Computed values

Q: What does r2SCAN+rVV10//rev-vdW-DF2 give for the reaction Al(CH3)3* → Al(CH3)2* + CH3* on Al/Ni-terminated NiAl(110) precovered with 3.0 (EtCp) per nm² (simulation cell of 1.64 nm² in the surface plane) (remark: the same calculation in rev-vdW-DF2 missed its lab check on clean surfaces' barriers; the saddle has no imaginary mode on a rigid slab; the layer rearranges into a higher form than its reference, and a lower one may exist; it binds differently on the clean surface; the clean surface's cell may differ in width)?
A: The ΔE_TS relative to the clean surface (gas-phase reference for both) is 1.24 eV.

Q: What does TASK give for nitrogen vacancy near the HfO₂/GaN(0001) interface (GaN (0001) Ga-face against HfO₂, interface 1, 1.5 Å into GaN, site bonded to 4 Ga) (remark: one site in one model; the defect moves or rebonds away from this site; includes a wider rearrangement of the stack; the same calculation in HSE06 missed its lab check)?
A: The U_eff (q = +1) is 3.42 eV and the U_eff (q = 0) is -2.34 eV.

Q: What does r2SCAN+rVV10 give for the hydroxylated monoclinic HfO₂(001) surface bearing 7.6 bridging OH/nm², after 1.9 OH/nm² were substituted by Br (lateral cell area of 1.05 nm²) (remark: from a provisional projection)?
A: The mean ICOHP of the intact Hf–O back bonds after modification, for surface Hf bonded to 1 added Br is -5.04 eV.

Q: What does rev-vdW-DF2 give for C₂H₂* + O* → CHC* + OH* on Rh(100) (remark: this method missed its lab check)?
A: The activation barrier from reactants adsorbed at infinite separation is 1.27 eV.

Q: What does r2SCAN+rVV10 give for a Cl atom (bonded to Al, and to 2 Mo of the surface) of intact adsorbed AlMeCl2 on Mo(110) (clean surface) (0.89 nm⁻² coverage) (remark: at best metastable, as a reacted form is lower)?
A: The length of the Cl–Al bond is 2.45 Å, the shortest Cl–Mo bond length to the surface is 2.57 Å, the distance from Cl to the farthest surface Mo atom bonded to it is 2.66 Å and the Δz above the uppermost heavy atom of the adsorbate-free surface is 2.3 Å.

Q: What does r2SCAN+rVV10 give for the reaction B-N + HCl → B-Cl + H-N of one molecule with one B-N bond in amorphous sp²-BN (attack on B bonded to 3 N, cleaving one typical 1.44 Å bond to N that links 3 B, at 110° and 119° to that bond) (remark: this method missed its lab check on reaction energies; the glass is a bond-switching model)?
A: The reaction energy ΔE referenced to the isolated molecule and the bare glass, negative if favorable is 1.13 eV.

Task: estimate the B3LYP-D4/C-PCM result for the first transition state in the aqueous cleavage of the Si-N bond of Si(CH3)2(NH2)-NHSiH3 (a cluster model of SiCN) by HF with HCl (3 further explicit waters, etchant at 1 mol/L, its parts already together, associative path; at this point: Si-F forms and 3 H transfers).
Answer: distance between the central Si and the leaving N 1.743 Å, imag. freq. (abs. value) 172 cm-1, forming Si–F bond distance 2.330 Å and angle between the forming bond and the leaving-group bond 79 °

Task: estimate the r2SCAN on HSE06 geometries result for Ge on Si's site next to Mg on Si's site in β-Si3N4 (P63/m) (charge -1, spin 1/2, about Cs symmetry, nucleus: Ge with 4 N at 1.81 to 1.82 Å, part of the defect, 1.82 Å from the atom with the most spin).
Answer: ⁷³Ge NQCC (eQV_zz/h) -10.8 MHz and net spin within the atom's Voronoi cell -0.003 electrons

Q: What does PBEsol give for Sb randomly substituted for W in W (#229) (12.0 for every 100 atomic sites of the perfect crystal)?
A: The density of states at the Fermi level is 0.47 states/(eV atom).

Task: estimate the r2SCAN result for S trapped at a vacancy of Si in Ni3Si (Pm-3m) (S next to 12 Ni).
Answer: closest S-Ni contact 2.47 Å and S offset from the closest perfect-lattice Si position (a vacancy) 0.00 Å

Q: What does LAK ΔSCF on r2SCAN geometries give for a Zn atom (neighbours O at 1.87, 1.95 and 2.16 Å; H at 1.60 Å; nearest metal Zn at 2.61 Å; 1.6 Å from the defect) at an O vacancy holding two H (charge 0; as two H on metals; the missing O was bonded to 1 In and 2 Zn; nearest metals Zn at 2.0 Å, In at 2.1 Å, Zn at 2.3 Å, In at 3.4 Å and In at 3.4 Å) in In-Zn-O in the amorphous phase (In:Zn at. ratio 2:1) (remark: not checked against measurements; a learned potential made the glass)?
A: The Zn 2p XPS binding energy shift vs. the mean over Zn atoms in the defect-free film is 0.28 eV.

Task: estimate the r2SCAN + T-matrix and Boltzmann transport result for the point defect Pt_Al in wurtzite AlN (#186) (defect conc. 1E20/cm3, q = +1, 2 unpaired e⁻, directional avg., excl. free-carrier scattering) (remark: this method missed its lab check on dopants that give free carriers; the defect's scattering is probably a little low; leaves out scattering by the defect's spin or reorientation).
Answer: thermal conductivity (lattice part, 200 K) 128 W m⁻¹ K⁻¹, thermal conductivity (lattice part, 400 K) 90.4 W m⁻¹ K⁻¹ and thermal conductivity (lattice part, 600 K) 68.7 W m⁻¹ K⁻¹

Task: estimate the r2SCAN-D4/SMD//B3LYP-D4 with no outer waters result for the formation of [WO₃(C₉H₆NO)(OH)]²⁻ from [WO₄]²⁻ and C₉H₇NO in aqueous solution (ligand, in any protonation state: 8-hydroxyquinolinate) (remark: not checked against measurements, and ωB97M-V/SMD's mean absolute error on binding constants is 9.3 log units).
Answer: log K value for the reaction at 25 °C -1.0

Q: What does rev-vdW-DF2 give for the reaction AlH2(MeCp)* → AlH2* + (MeCp)* on Al-terminated D023-ZrAl3(110) (remark: this method missed its lab check)?
A: The intrinsic activation energy of the surface step, from the adsorbed reactant is 0.64 eV and the apparent activation energy relative to the gas-phase reactant is -1.96 eV.

Q: What does r2SCAN ΔSCF on r2SCAN+rVV10 geometries give for a surface Zn atom (bonded to H and 3 O; 1.0 Å below the adsorbate-free surface's top heavy atom) beside reacted SiH4 (split into SiH3 (on O) and H (on Zn)) on hydroxylated wurtzite ZnO(0001) (5.6 bridging OH/nm²) (0.92 nm⁻² coverage) (remark: its lab check passed, but had no case like this; the slab has an unscreened polarization field; other products may be lower)?
A: The Zn 2p3/2 final-state shift vs. the substrate line is -0.15 eV.

Q: What does r2SCAN ΔSCF on r2SCAN+rVV10 geometries give for a C atom (bonded to 3 H and C) of intact adsorbed SiMe3(OEt) on hydroxylated monoclinic ZrO₂(-111) surface (4.5 bridging OH/nm²) (0.75 nm⁻² coverage) (remark: not checked against measurements; a bond of the surface opens)?
A: The core-level C 1s binding-energy shift (relative to C bonded to 3 H and C in gaseous SiMe3(OEt)) is -0.25 eV, the initial-state part of the C 1s shift (relative to C bonded to 3 H and C in gaseous SiMe3(OEt)) is 0.87 eV and the final-state (screening) part of the C 1s shift (relative to C bonded to 3 H and C in gaseous SiMe3(OEt)) is -1.12 eV.

Task: estimate the HSE06-D3(BJ)//r2SCAN+rVV10 result for the reaction O-Si(SiCl3)Cl2* + H2 → O-SiH(SiCl3)Cl* + HCl (co-reactant's ligand exchange; following O-H* + Si2Cl6 → O-Si(SiCl3)Cl2* + HCl; the grafted Si is bonded to one O of the surface; SiCl3 = trichlorosilyl) on SiO₂(101) (α-cristobalite, 4.9 single silanols/nm²) (periodic cell with a 1.63 nm² cross section).
Answer: calculated thin-slab band gap with surface states for the starting surface 6.80 eV, vacuum-aligned highest occupied eigenvalue of the initial slab -8.33 eV, slab LUMO energy relative to vacuum before the reaction step -1.53 eV, calculated E_gap (thin slab, incl. surface states, TS) 5.54 eV, calculated gap between the highest occupied and lowest unoccupied levels of the reacted thin slab (surface states included, any gaseous product removed) 6.45 eV and ε_HOMO of the product slab relative to the vacuum level after removal of any volatile product -7.99 eV

Q: What does r2SCAN+rVV10//rev-vdW-DF2 give for the reaction Ti(N(CH3)2)2Cl* → Ti(N(CH3)2)2* + Cl* on Si/Ti-terminated Ti5Si3(0001) (remark: this method puts whole depositions too far uphill; run without spin, with rev-vdW-DF2's change with spin added; the program warned about an electronic state)?
A: The ΔE_r (each adsorbed species calculated separately) is -0.42 eV.

Task: estimate the r2SCAN on HSE06 geometries result for Li on Ga's site next to O on N's site in wurtzite GaN (P63mc) (charge 0, spin 1/2, about Cs symmetry, nucleus: Ga with 4 N at 1.93 to 1.95 Å, 1.94 Å from the atom with the most spin).
Answer: e²qQ/h for ⁶⁹Ga 10.8 MHz and net spin within the atom's Voronoi cell -0.005 electrons

Task: estimate the rev-vdW-DF2 result for atomic N on the Al/Ru-terminated RuAl(110) surface (the most weakly bound atom of an adsorbed layer of 5.3 N atoms/nm² (4 per cell), with the others left on the surface, most stable site).
Answer: maximum host displacement Δr_max due to all N atoms in the cell 0.25 Å and host deformation energy E_def (per cell, all N atoms combined) 1.07 eV

Task: estimate the HSE06 result for an N dangling bond (backed by two Si) with O in place of the N near the interface of Si3N4 on the polar faces of GaN (2.5 Å into the amorphous Si3N4 from interface 2, the N face, (000-1), of GaN against Si3N4) (remark: one site in one model; one charge is only metastable; this method missed its lab check).
Answer: E_t − E_v (-1/-2), GaN 3.57 eV

Q: What does PBEsol on r2SCAN geometries give for an extra Sn atom in amorphous Ta39Al14N47 (relaxed from the largest voids, mean over sites) (remark: not checked against measurements; a learned potential made the glass)?
A: The dissolution energy relative to bulk Sn is 2.23 eV.

Q: What does transition-state theory on ωB97M-V//r2SCAN+rVV10 give for the reaction Ga(CH3)3(g) + H* → Ga(CH3)2* + CH4(g) (exchange with a surface group; the two bonds swap partners) at a surface Ge atom on H-covered Ge(110) (1.36 nm² slab cell) (remark: not checked against measurements)?
A: The base-10 logarithm of the per-site rate (s⁻¹, per free site) of barrier crossing from the gas at 1 Torr and 300 °C is -8.9, the base-10 logarithm of the per-site rate (s⁻¹, per free site) of barrier crossing from the gas at 1 Torr and 400 °C is -7.6, the base-10 logarithm of the per-site rate (s⁻¹, per free site) of barrier crossing from the gas at 1 Torr and 500 °C is -6.6, the log10 k_ads→TS (k in s⁻¹) at 300 °C is -0.1, the log10 k_ads→TS (k in s⁻¹) at 400 °C is 1.6 and the log10 k_ads→TS (k in s⁻¹) at 500 °C is 3.0.

Task: estimate the PBEsol on r2SCAN geometries result for Sn on Si's site in TiSi2 (Cmcm) (the lowest of the inequivalent sites) (remark: not checked against measurements).
Answer: defect formation energy of dissolved Sn, chemical potentials fixed by bulk Sn and bulk Si 1.45 eV

Task: estimate the r2SCAN+rVV10 result for Si on Se's site in free-standing monolayer PdSe2 (pentagonal) (remark: a lower bound, as the guest's own compounds aren't counted; not checked against measurements).
Answer: formation energy at q = 0 under selenium-rich conditions with diamond-cubic silicon as the Si source 0.65 eV and formation energy at q = 0 under palladium-rich conditions with diamond-cubic silicon as the Si source 0.39 eV

Q: What does RPBE//rev-vdW-DF2 give for C–SiCl₃ bond scission in cyclo[C(CH₃)(SiCl₃)CHCHCHCH]* giving (MeCp)* + SiCl₃* on Si-terminated HfSi(210) (lattice axes b < c < a) (remark: the reactant is unbound in this method, so this means little)?
A: The intrinsic activation energy of the surface step, from the adsorbed reactant is 1.14 eV.

Q: What does r2SCAN on HSE06 geometries give for Sc on Al's site in α-Al2O3 (R-3c) (charge +1, spin 1/2, about C1 symmetry, nucleus: Al with 6 O at 1.84 to 1.97 Å, 1.92 Å from the atom with the most spin)?
A: The net spin within the atom's Voronoi cell is -0.004 electrons.

Task: estimate the optB88-vdW on rev-vdW-DF2 geometries result for an ordered monolayer of the alcohol C12H26O (R-OH → RO* + ½ H2, R = dodecyl) on unmodified silver (111) (grafting density 5.56 molecules/nm², 2 per simulation cell) (remark: not checked against measurements).
Answer: monolayer formation energy per molecule from the uncoated substrate and the vapor (negative values favorable) -1.16 eV

Task: estimate the optB88-vdW on rev-vdW-DF2 geometries result for an ordered monolayer of the carboxylic acid C5H10O2 (R-COOH → RCOO* + ½ H2, R = butyl) on unmodified copper (110) (grafting density 3.72 molecules/nm², 1 per simulation cell) (remark: not checked against measurements; a thicker slab binds a little more weakly).
Answer: monolayer formation energy per molecule from the uncoated substrate and the vapor (negative values favorable) -1.61 eV

Task: estimate the harmonic transition-state theory on optB88-vdW//rev-vdW-DF2 result for Si₂H₆* → 2 SiH₃* at the Si-terminated tetragonal MoSi₂(112) surface covered beforehand by 6.5 Br per square nanometre (simulation cell of 1.24 nm² in the surface plane) (remark: the same calculation in rev-vdW-DF2 missed its lab check on clean surfaces' barriers; the surface itself rearranges; the layer has a lower arrangement that the search missed; DFT didn't follow the whole path).
Answer: log10(k_f/s⁻¹) at 200 °C -8.9, log10(k_f/s⁻¹) at 300 °C -5.5 and log10(k_f/s⁻¹) at 400 °C -3.1

Task: estimate the r2SCAN+rVV10 result for a free-standing (-111) film of 6 cation layers cut from monoclinic (P21/c) ZrO2 (bare, doped with 1 Ba for Zr and 1 O vacancy per 44 Å² cell, dopants in the outermost cation layer) (remark: not checked against measurements; the k-mesh can miss a band edge).
Answer: E_vac − E_VBM at the surface closest to the dopants 5.10 eV, ionization energy (IE) on the side opposite the dopants 6.85 eV, depth of the conduction band minimum below the vacuum level of the face near the dopants 1.20 eV, electron affinity of the far surface 2.96 eV and calculated energy band gap (counting any surface states) 3.90 eV

Q: What does PW6B95-D3(BJ)//ωB97X-D3(BJ) give for the gas-phase ligand exchange Ni(acac)2 + AlH(CH3)2 → NiH(acac) + Al(acac)(CH3)2 (acac: acetylacetonate) (remark: not checked against measurements; a ground state's spin is unsure)?
A: The Δ_rH(298 K) is -88.6 kJ/mol.